crystal, space group, case, functional, result
BaGa2Si2, P-3m1, in the unit cell of BaAl2Si2, DFT (PBEsol), average nearest-neighbor distance 2.660 angstrom; average of the 4 shortest interatomic distances from the Ga site 2.538 angstrom
C3GeSi4, Pmm2, "(001) plane strained biaxially by +2%, remaining dimensions unchanged", r2SCAN meta-GGA, average nearest-neighbor distance 1.985 angstrom; shortest Ge nearest-neighbour distance 2.328 angstrom
Co2CrIn Heusler alloy, -, in the unit cell of TiCo2In, r2SCAN meta-GGA, average nearest-neighbor distance 2.620 angstrom; average of the 8 shortest interatomic distances from the Cr site 2.620 angstrom
Cs2AgCl7, I4/mmm, "+2.4% uniaxial strain along [001], other dimensions held", r2SCAN meta-GGA, average nearest-neighbor distance 2.623 angstrom; shortest Cl nearest-neighbour distance 2.301 angstrom; longest Cl–neighbour distance in the first coordination sphere 2.323 angstrom